## gas-phase reaction SeBr2 + NH3 → SeBr(NH2) + HBr
PBE0-D3(BJ) results
remark: not checked against measurements; the saddle lies below the separated products; the barrier from the reactants' complex may be much higher
enthalpy of activation at 298 K (one step, relative to separated reactants): 19.3 kJ mol⁻¹
entropy of activation at 298 K and 1 bar (elementary step, from separated reactants): -151 J/(mol K)

## the gas-phase reaction Al(iPr)3 → AlH(iPr)2 + propene
CCSD(T)//PBE0-D3(BJ) results
remark: the same calculation in ωB97M-V missed its lab check
one-step activation enthalpy at 298 K: 118.2 kJ mol⁻¹

## gas-phase reaction SiCl3(CH2CH2CH3) + Si(OH)2(OSiH3)2 → Si(OH)(OSiH3)2(OSiCl2(CH2CH2CH3)) + HCl, second reactant: a molecular model of a geminal silanol; surface modeled: silica
PBE0-D3(BJ)//ωB97X-D3(BJ) results
remark: not checked against measurements; part of the path wasn't followed, so the barrier may be higher
enthalpy of the singlet transition state relative to the separated reactants at 298 K: 45.4 kJ mol⁻¹

## gas-phase oxidative addition Ir(C2H4)Cp + CH3CH2I → Ir(C2H4)(C2H5)CpI
ωB97M-V//ωB97X-D3(BJ) results
remark: this method missed its lab check on activation energies; backside and radical paths weren't searched
enthalpy of the singlet transition state relative to the separated reactants at 298 K: 13.4 kJ mol⁻¹

## gas-phase protolysis Pt(CH3)2(cod) + HCOOH → Pt(HCOO)(CH3)(cod) + CH4, cod: 1,5-cyclooctadiene
PBE0-D3(BJ)//ωB97X-D3(BJ) results
remark: the same calculation in ωB97M-V missed its lab check on activation energies
enthalpy of the singlet transition state relative to the separated reactants at 298 K: 67.9 kJ mol⁻¹

## gas-phase reaction ZnI2 + H2O → ZnI(OH) + HI
r2SCAN-D4//ωB97M-V results
remark: not checked against measurements; the saddle lies below the separated products; the barrier from the reactants' complex may be much higher
enthalpy of activation at 298 K (one step, relative to separated reactants): 74.4 kJ mol⁻¹

## gas-phase reaction Ir(acac)(CO)2 + H2 → IrH(CO)2 + Hacac, acac: acetylacetonato
PBE0-D3(BJ) results
remark: not checked against measurements; the saddle lies below the separated products; oxidative addition wasn't searched
enthalpy of activation at 298 K (one step, relative to separated reactants): 121.7 kJ mol⁻¹
entropy of activation at 298 K and 1 bar (elementary step, from separated reactants): -99 J/(mol K)

## gas-phase oxidative insertion of Rh(cod)(acac) into H₂ to form RhH₂(cod)(acac), acac: acetylacetonate, cod: 1,5-cyclooctadiene
PBE0-D3(BJ)//ωB97X-D3(BJ) results
remark: the same calculation in ωB97M-V missed its lab check on activation energies
enthalpy of the singlet transition state relative to the separated reactants at 298 K: 79.2 kJ mol⁻¹

## gas-phase ligand exchange via proton transfer MoF₆ + CH₃CH(CH₃)OH → Mo(CH₃CH(CH₃)O)F₅ + HF
PW6B95-D3(BJ)//ωB97X-D3(BJ) results
remark: the same calculation in ωB97M-V missed its lab check on activation energies
enthalpy of the singlet transition state relative to the separated reactants at 298 K: 34.4 kJ mol⁻¹

## gas-phase reaction BH2OH → BHO + H2
r2SCAN+rVV10//PBE0-D3(BJ) results
remark: the same calculation in ωB97M-V missed its lab check on main-group barriers
ΔH‡(298 K), single step: 215.4 kJ mol⁻¹

## gas-phase reaction MoO2Br2 + B(OH)(OSiH3)2 → MoO(OB(OSiH3)2)(OH)Br2, second reactant: a molecular model of boron's hydroxyl; surface modeled: silica
PW6B95-D3(BJ)//ωB97X-D3(BJ) results
remark: not checked against measurements; part of the path wasn't followed, so the barrier may be higher
enthalpy of the singlet transition state relative to the separated reactants at 298 K: 81.9 kJ mol⁻¹

## the gas-phase reaction SiCl3(CH2CH2CH3) + SiF(OH)(OSiH3)2 → SiCl2(CH2CH2CH3)(OSiF(OSiH3)2) + HCl, second reactant: a molecular model of a silanol beside a fluoride; surface modeled: silica
PW6B95-D3(BJ)//ωB97X-D3(BJ) results
remark: not checked against measurements; part of the path wasn't followed, so the barrier may be higher
enthalpy of the singlet transition state relative to the separated reactants at 298 K: 49.4 kJ mol⁻¹

## the gas-phase reaction HfI4 + NH3 → HfI3(NH2) + HI
ωB97M(2)//PBE0-D3(BJ) results
remark: not checked against measurements; the barrier from the reactants' complex may be much higher
enthalpy of activation at 298 K (one step, relative to separated reactants): 78.3 kJ mol⁻¹

## gas-phase oxidative addition Ir(C2H4)Cp + H2O → IrH(C2H4)Cp(OH)
CCSD(T)//ωB97X-D3(BJ) results
remark: the same calculation in ωB97M-V missed its lab check on activation energies; its basis overbinds saddles with such heavy atoms, so the barrier is probably too low
enthalpy of the singlet transition state relative to the separated reactants at 298 K: 2.6 kJ mol⁻¹

## gas-phase protolysis Co(tmeda)Cl2 + HI → Co(tmeda)ClI + HCl, tmeda: tetramethylethylenediamine
PBE0-D3(BJ)//ωB97X-D3(BJ) results
remark: the same calculation in ωB97M-V missed its lab check on activation energies
H(TS) − H(separated reactants) at 298 K on the quartet path: -10.7 kJ mol⁻¹

## gas-phase reaction MoOCl4 + H2 → Mo(O)HCl3 + HCl
ωB97M-V//PBE0-D3(BJ) results
remark: not checked against measurements
enthalpy of activation at 298 K (one step, relative to separated reactants): 136.7 kJ mol⁻¹
one-step Gibbs activation energy at 298 K and 1 bar with respect to the free reactants: 169 kJ mol⁻¹
one-step Gibbs activation energy at 500 K and 1 bar with respect to the free reactants: 193 kJ mol⁻¹
one-step Gibbs activation energy at 700 K and 1 bar with respect to the free reactants: 217 kJ mol⁻¹

## the gas-phase reaction SiH2(NMe2)2 + H2O → SiH(NMe2)2(OH) + H2
PBE0-D3(BJ) results
remark: not checked against measurements; the barrier from the reactants' complex may be much higher
enthalpy of activation at 298 K (one step, relative to separated reactants): 108.2 kJ mol⁻¹
entropy of activation at 298 K and 1 bar (elementary step, from separated reactants): -160 J/(mol K)

## the gas-phase reaction Ag(iPr-amd) + H2O → Ag(OH) + HiPr-amd, iPr-amd: N,N'-diisopropylacetamidinato
r2SCAN-D4//PBE0-D3(BJ) results
remark: not checked against measurements; the saddle lies below the separated products; the reactants first form a complex; the barrier from the reactants' complex may be much higher
enthalpy of activation at 298 K (one step, relative to separated reactants): -73.1 kJ mol⁻¹

## addition OsO₄(g) + CH₄(g) → OsO₂(CH₃O)(OH)(g)
PBE0-D3(BJ)//ωB97X-D3(BJ) results
remark: not checked against measurements
enthalpy of the singlet transition state relative to the separated reactants at 298 K: 165.0 kJ mol⁻¹

## gas-phase reaction SiCl(CH3)3 + SiH3OSiOSiH3 → Si(CH3)3(SiCl(OSiH3)2), second reactant: a molecular model of a twofold Si, which is a silylene; surface modeled: silica
PW6B95-D3(BJ)//ωB97X-D3(BJ) results
remark: not checked against measurements
enthalpy of the singlet transition state relative to the separated reactants at 298 K: 54.3 kJ mol⁻¹

## the gas-phase reaction SiH4 → SiH2 + H2
ωB97M-V//PBE0-D3(BJ) results
remark: this method missed its lab check; the saddle lies below the separated products
one-step activation enthalpy at 298 K: 233.6 kJ mol⁻¹
Gibbs free energy of activation at 298 K and 1 bar (one step): 227 kJ mol⁻¹
Gibbs free energy of activation at 500 K and 1 bar (one step): 223 kJ mol⁻¹
Gibbs free energy of activation at 700 K and 1 bar (one step): 219 kJ mol⁻¹

## gas-phase reaction (CH3)3CNH2 → CH3C(CH2)CH3 + NH3
ωB97M-V//PBE0-D3(BJ) results
remark: this method missed its lab check on main-group barriers
ΔH‡(298 K), single step: 286.3 kJ mol⁻¹

## gas-phase reaction RuCp(dmpd) + NH3 → RuCp(NH2) + Hdmpd, dmpd: 2,4-dimethylpentadienyl
CCSD(T)//PBE0-D3(BJ) results
remark: not checked against measurements; the saddle lies below the separated products; the barrier from the reactants' complex may be much higher
enthalpy of activation at 298 K (one step, relative to separated reactants): 104.4 kJ mol⁻¹

## gas-phase reaction Si(CH3)2(N(CH3)2)2 + cyclo[OSiH2OSiH2] → Si(CH3)2(N(CH3)2)(OSiH2OSiH2N(CH3)2), second reactant: a molecular model of a siloxane ring of two Si; surface modeled: silica
PW6B95-D3(BJ)//ωB97X-D3(BJ) results
remark: not checked against measurements
enthalpy of the singlet transition state relative to the separated reactants at 298 K: 0.2 kJ mol⁻¹

## gas-phase reaction SiF3(NEt2) → SiHF3 + EtN=CHMe
ωB97M-V//PBE0-D3(BJ) results
remark: not checked against measurements
one-step activation enthalpy at 298 K: 292.7 kJ mol⁻¹
Gibbs free energy of activation at 298 K and 1 bar (one step): 295 kJ mol⁻¹
Gibbs free energy of activation at 500 K and 1 bar (one step): 297 kJ mol⁻¹
Gibbs free energy of activation at 700 K and 1 bar (one step): 298 kJ mol⁻¹

## gas-phase reaction Si(OMe)3(OiPr) → Si(OH)(OMe)3 + propene
r2SCAN-D4//PBE0-D3(BJ) results
remark: not checked against measurements
one-step activation enthalpy at 298 K: 226.6 kJ mol⁻¹

## the gas-phase reaction HfCpCl3 + Si(OH)(CH3)(OSiH3)2 → Hf(OSi(CH3)(OSiH3)2)CpCl2 + HCl, second reactant: a molecular model of a silanol beside a methyl; surface modeled: a low-k organosilicate
r2SCAN-D4//ωB97X-D3(BJ) results
remark: not checked against measurements; the saddle lies below the separated products
enthalpy of the singlet transition state relative to the separated reactants at 298 K: -12.7 kJ mol⁻¹

## gas-phase reaction InCl2(OtBu) → InCl2(OH) + Me2C=CH2
ωB97M-V//PBE0-D3(BJ) results
remark: not checked against measurements
one-step activation enthalpy at 298 K: 233.6 kJ mol⁻¹
Gibbs free energy of activation at 298 K and 1 bar (one step): 228 kJ mol⁻¹
Gibbs free energy of activation at 500 K and 1 bar (one step): 225 kJ mol⁻¹
Gibbs free energy of activation at 700 K and 1 bar (one step): 222 kJ mol⁻¹

## SiHCl₃ + Al(CH₃)₃ → SiHCl₂CH₃ + Al(CH₃)₂Cl (gas-phase ligand exchange)
CCSD(T)//ωB97X-D3(BJ) results
remark: not checked against measurements
enthalpy of the singlet transition state relative to the separated reactants at 298 K: 67.5 kJ mol⁻¹

## gas-phase reaction MoBr4 + SiH4 → MoHBr3 + SiH3Br
PBE0-D3(BJ) results
remark: not checked against measurements; oxidative addition wasn't searched
enthalpy of activation at 298 K (one step, relative to separated reactants): 82.7 kJ mol⁻¹
entropy of activation at 298 K and 1 bar (elementary step, from separated reactants): -131 J/(mol K)

## homogeneous gas-phase protolytic reaction between AlH(CH₃)₂ and N₂H₄ producing AlH(NH₂NH)(CH₃) and CH₄
PBE0-D3(BJ)//ωB97X-D3(BJ) results
remark: the same calculation in ωB97M-V missed its lab check on activation energies
enthalpy of the singlet transition state relative to the separated reactants at 298 K: 2.3 kJ mol⁻¹

## gas-phase reaction WMe6 + H2O → WMe5(OH) + CH4
ωB97M(2)//PBE0-D3(BJ) results
remark: not checked against measurements; the barrier from the reactants' complex may be much higher
enthalpy of activation at 298 K (one step, relative to separated reactants): 36.9 kJ mol⁻¹